Si* on Ru(0001) with 15.7 pre-adsorbed Si* per nm², periodic surface cell of 1.02 square nanometres
functional: rev-vdW-DF2
remark: this method missed its lab check on clean surfaces; the layer is metastable
energy of formation from SiH4(g) and H2(g): -0.51 eV
shift in adsorption energy vs. the clean surface (positive if weaker): 0.74 eV